Computed values

formula, symmetry, system, measured, theory, result
Li2CdGe, I4/mmm, -, -, DFT (r2SCAN), density 4.99 g/cm³; cohesive energy 2.28 eV/atom; states at Fermi level 0.20 per eV per atom
cubic lithium nitride, -, -, Li3N (P6/mmm): density = 1.27 g/cm³, DFT (r2SCAN), density 1.89 g/cm³; energy above competing phases 146 meV/atom; cohesive energy 2.68 eV/atom
CaHgGe, P6₃mc, -, -, DFT (r2SCAN), density 7.46 g/cm³; energy above competing phases -2 meV/atom; cohesive energy 2.69 eV/atom; states at Fermi level 0.04 per eV per atom
Na₂TlBi₅, I4/mmm, -, -, DFT (r2SCAN), density 8.95 g/cm³; energy above competing phases 59 meV/atom; cohesive energy 2.10 eV/atom; states at Fermi level 0.49 per eV per atom
Y₆CoBi₂, P2₁/c, -, -, DFT (r2SCAN), density 6.38 g/cm³; cohesive energy 4.25 eV/atom; states at Fermi level 0.53 per eV per atom
Ba₃TiWO₈, R3m, -, -, DFT (r2SCAN), density 5.84 g/cm³; energy above competing phases 50 meV/atom; cohesive energy 6.27 eV/atom
KBaFe₂O₆, P4/mmm, -, -, DFT (r2SCAN), density 5.51 g/cm³; cohesive energy 4.67 eV/atom; states at Fermi level 0.299 per eV per atom
CrCl₂ (chromium(II) chloride), Pnnm, -, density = 2.88 g/cm³ (298 K), r2SCAN+U, density 2.90 g/cm³; energy above competing phases -87 meV/atom
Fe₃(PO₄)₂Cl₃, P1̄, -, -, r2SCAN+U, density 2.24 g/cm³; energy above competing phases 74 meV/atom
YWO4Br, C2/m, -, -, DFT (r2SCAN), density 5.52 g/cm³; energy above competing phases 5 meV/atom; cohesive energy 6.28 eV/atom
KBS₃, P2₁/c, -, -, DFT (r2SCAN), density 2.15 g/cm³; energy above competing phases 12 meV/atom; cohesive energy 4.01 eV/atom
K₂BC₃N₃, P6̄2m, -, "K2BC3N3 (orthorhombic): density = 1.749 g/cm³ (150 K, calculated from X-ray cell)", DFT (r2SCAN), density 1.72 g/cm³; energy above competing phases 371 meV/atom; cohesive energy 5.28 eV/atom
LaFeSiO5, C2/c, -, -, DFT (r2SCAN), density 5.18 g/cm³; energy above competing phases 31 meV/atom; cohesive energy 6.33 eV/atom
Sr₂LuTaO₆, Fm3̄m, -, -, DFT (r2SCAN), density 7.38 g/cm³; energy above competing phases 49 meV/atom; cohesive energy 6.72 eV/atom
AlCrVO₄, Imma, -, -, r2SCAN+U, density 4.62 g/cm³; energy above competing phases 20 meV/atom
SrFeInO₄, R3m, -, -, r2SCAN+U, density 5.20 g/cm³; energy above competing phases 149 meV/atom
Cs₂AuCrCl₆, I4/mmm, -, -, r2SCAN+U, density 4.29 g/cm³; energy above competing phases 93 meV/atom
FeSb₂O₆, Immm, -, -, r2SCAN+U, density 6.07 g/cm³; energy above competing phases 122 meV/atom
Ti5Ga, P-6m2, -, -, DFT (PBE), density 5.06 g/cm³; energy above competing phases 111 meV/atom; cohesive energy 4.94 eV/atom; states at Fermi level 1.08 per eV per atom
Pb₂MnVO₆, Cm, -, -, r2SCAN+U+rVV10, density 8.35 g/cm³; energy above competing phases 83 meV/atom
SrMnSiTe4, I-4, -, -, DFT (PBEsol), density 5.09 g/cm³
rock salt vanadium nitride, -, spin polarization neglected, "VN (B1 rock-salt, Fm-3m): density = 6.04 g/cm³ (directly measured, not X-ray); VN (Fm-3m): cohesive energy = 293 kcal/mol", DFT (r2SCAN), density 6.26 g/cm³; cohesive energy 5.88 eV/atom; states at Fermi level 0.83 per eV per atom
Bi₃InTe₆, R3m, -, -, r2SCAN+rVV10, density 7.35 g/cm³; energy above competing phases 9 meV/atom; cohesive energy 2.83 eV/atom
K₂S₂O₆ (potassium dithionate), P3̄m1, -, "K2S2O6 (hexagonal, P321): density = 2.27 g/cm³", DFT (PBE), density 2.30 g/cm³; cohesive energy 4.27 eV/atom